## SiMe3(NMe2) adsorbed on bare amorphous InGaZnO4, coverage 0.86 per nm², intact
rev-vdW-DF2//r2SCAN+rVV10 results
remark: not checked against measurements; one small patch, and a learned potential made the glass
adsorption energy (negative if bound): -1.67 eV

## gas-phase dissociative ionization e⁻ + MoMe(CO) → Mo(CO) + CH3⁺ + 2 e⁻
PBE0-D3(BJ)//ωB97X-D3(BJ) results
remark: not checked against measurements
reaction threshold energy from thermochemistry at 0 K: 12.53 eV

## amorphous In-Ga oxide (In:Ga = 1:5), O atom (bonded to 3 Ga at 1.89 to 1.94 Å), defect-free, quenched sample 1
DFT-r2SCAN results
remark: such values missed their lab check; a learned potential made the glass
nuclear quadrupole coupling constant C_Q of ¹⁷O: 4.36 MHz
electric field gradient asymmetry parameter: 0.27

## gas-phase dissociative ionization e⁻ + Hf(NMe2)2 → Hf(NMe2)⁺ + NMe2 + 2 e⁻
CCSD(T)//ωB97X-D3(BJ) results
remark: not checked against measurements; spin-contaminated
reaction threshold energy from thermochemistry at 0 K: 9.99 eV